{"compound": "rhombohedral NaTi2Ni6O13", "space_group": "#148", "method": "r2SCAN meta-GGA", "net magnetization [Bohr magnetons per atom]": 0.3}
{"compound": "In2Ga6Te3Se5", "space_group": "P3m1", "system": "at 1 GPa", "method": "vdW-DF-cx", "theoretical bandgap energy [eV]": 0.3}
{"compound": "trigonal HfZrTiN3", "space_group": "#156", "system": "biaxial ε∥ = -1.5%, (0001) plane", "method": "DFT (PBEsol)", "D(E) averaged from about 0.2 eV below to about 0.2 eV above EF [states/eV per atom]": 0.332, "E(ε) − E(0) [meV atom⁻¹]": 7.097, "mean biaxial stress (tension positive) [GPa]": -7.182}
{"compound": "tetragonal Cr2Tl", "space_group": "#139", "method": "PET-MAD-S 1.6 (machine-learned potential)", "lowest q = 0 optical phonon frequency ν_opt (minus sign if imaginary) [1/cm]": 70.93}
{"compound": "trigonal TaSnSe4", "space_group": "#164", "method": "SevenNet-0 (machine-learned potential)", "remark": "doubtful: it includes the strain energy of another functional's geometry", "enthalpy of formation [eV atom⁻¹]": -0.5}
{"compound": "orthorhombic W2Mo", "space_group": "#67", "system": "(001) in-plane biaxial strain of +3.6%, no out-of-plane cell relaxation", "method": "PET-MAD-S 1.6 (machine-learned potential)", "E(ε) − E(0) [meV atom⁻¹]": 62.06, "mean biaxial stress (tension positive) [GPa]": 16.66}
{"compound": "orthorhombic Fe5Ni3", "space_group": "#65", "system": "biaxial ε∥ = +2.4%, (100) plane", "method": "r2SCAN meta-GGA", "net magnetization [Bohr magnetons per atom]": 1.9, "experiment": "unstrained Fe0.625Ni0.375 (alloy): saturation moment per atom = 1.914 μB (2 K, mean moment, mainly fcc)"}
{"compound": "YCl3", "space_group": "P63/m", "system": "at 2 GPa", "method": "r2SCAN meta-GGA", "remark": "doubtful", "mh* (harmonic average over directions) [m₀]": 2.043}
{"compound": "rhombohedral ScGaN2", "space_group": "#166", "method": "MACE-MPA-0 (machine-learned potential)", "enthalpy of formation [eV atom⁻¹]": -1.0}
{"compound": "ilmenite-type SnMnO3", "space_group": "#148", "system": "external pressure of 7.5 GPa", "method": "revPBE", "largest local spin magnetic moment μ_spin [Bohr magnetons]": 4.516}
{"compound": "cubic Hf4C3N", "space_group": "#221", "method": "DFT (PBE)", "isotropic Poisson ratio (VRH)": 0.191, "polycrystalline P-wave velocity [km s⁻¹]": 6.283, "speed of sound (shear waves, polycrystal) [km s⁻¹]": 3.882, "elastic Debye temperature θD [K]": 551.9}
{"compound": "cubic RuSi2", "space_group": "#225", "method": "rSCAN", "average volume per atom [Å3/atom]": 15}